Calculated properties

With PBEsol, we obtain for a (001) surface slab of cobalt oxide CoO (ca. 12 Å thick) (remark: not the ground state) a density of states within about 0.2 eV of the Fermi level of 1.449 states/eV per atom, a spin polarisation near the Fermi level of -88.67 % and a largest spin moment on one atom of 2.494 μB.
With PBEsol, we obtain for the monoclinic intermetallic Li2Ag5(100) surface (space group C2/m) (9.6 Å thick) a work function of 3.9 eV.
Calculations on Sb_Ge (site 2 of 3) in monoclinic ordered Ge1.5Si1.5N4 (space group Pm) (site fraction 1/6) with LAK yield a net spin moment of the cell of 1 μB and a largest spin moment on one atom of 0.221 μB.
With rev-vdW-DF2, we obtain for a neutral native vanadium interstitial in hexagonal molybdenum vanadium telluride MoVTe4 (space group P-6m2) (24 atoms per supercell) a density of states within about 0.4 eV of the Fermi level of 0.405 states/eV per atom, a spin polarisation near the Fermi level of -35.72 %, a net spin moment of the cell of 2.583 μB and a largest spin moment on one atom of 0.841 μB.
With PBEsol, we obtain for Ge_Si in orthorhombic Na2CdSiO4 (space group C222_1) (site fraction 1/4) a substitution energy of 3.4 eV.
Calculations on Pb_In (site 2 of 2) in monoclinic ordered In0.4Ga0.6As (space group Cm) (site fraction 1/6) with PBEsol+D3(BJ) (remark: doubtful: it includes the strain energy of another functional's geometry) yield a substitution energy of 1.3 eV.
With PBEsol, we obtain for monoclinic tantalum niobium oxide TaNbO5 (space group C2/m) a calculated band gap of 1.8 eV.
With MEAM (force field), we obtain for the tetragonal intermetallic CoNi(110) surface (space group P4/mmm) (3.5 Å thick) a surface energy of 1.9 J/m².